Crystal, Symmetry, Case, Method, Remark, Result, experiment
Sb4Se3Te3, -, "neutral Sb vacancy (site 2 of 4) in a sheet, 20-atom cell, from the pure elements", DFT (PBEsol), -, formation energy 1.65 eV, -
Ba3Pb5, Cmcm, -, SG4, -, density of states within about 0.4 eV of the Fermi level 0.508 states/eV per atom, -
orthorhombic Co3Si, "Cmcm, #63", -, r²SCAN+SOC, -, "density of states within about 0.2 eV of the Fermi level 0.435 states/eV per atom; largest spin moment on one atom 1.840 μB; largest orbital moment on one atom, in size 0.068 μB", -
monoclinic ordered Ge0.75Si0.25, "Pm, #6", -, HSE06 hybrid DFT, -, calculated widest gap near the Fermi level 0.863 eV; calculated gap between filled and empty levels 0.863 eV, -
Rh2Zn, I4/mmm, "(001) surface, 16.4 Å film", DFT (PBEsol), -, calculated band gap 0.00 eV, -
monoclinic C6Hf3Sc2Y, "C2/m, #12", -, DFT (PBEsol), -, volume 12.8 Å³/atom, -
rhombohedral Hf5N6Nb, "R32, #155", -, HSE06 hybrid DFT, -, density of states within about 0.4 eV of the Fermi level 0.227 states/eV per atom, -
cubic AsCu3Se4, "P-43m, #215", -, HSE06 hybrid DFT, -, density of states within about 0.4 eV of the Fermi level 0.201 states/eV per atom; shear modulus (Hill average) 25.84 GPa; Young's modulus (Hill average) 68.35 GPa; elastic constant C11 85.59 GPa; elastic constant C12 53.63 GPa; elastic constant C44 35.65 GPa, "AsCu3Se4 (I-42m): shear modulus 25.2 GPa (298 K, ultrasound), Young's modulus 70 GPa (298 K)"
triclinic AgBaF5, "P-1, #2", "neutral V_F defect (site 3 of 5), 28-atom simulation cell, with respect to the elemental phases", r²SCAN+D3(BJ), doubtful: a label or description may not fit the structure that was computed, formation energy 1.87 eV, -
In3GaAl2As2Sb4, P1, -, HSE06 hybrid DFT, -, calculated band gap 0.85 eV, -
Ra2CaPtO6, Fm-3m, "N substituting for O, 1 in 24", HSE06 hybrid DFT, "doubtful: the cells may differ in a second way, such as a distortion that only some of them made, so their differences needn't come from the stated change", substitution energy 3.24 eV, -
tetragonal CaGe2Pt4, "P42/mnm, #136", -, HSE06 hybrid DFT, -, density of states within about 0.4 eV of the Fermi level 0.333 states/eV per atom, -